Computed values

PBE run on Sc₃In₂GaN₆ [C2/m] (remark: doubtful: it includes the strain energy of another functional's geometry) finished: energy of mixing from ScInN2 and ScGaN2 in the R-3m structure = 17.09 meV/atom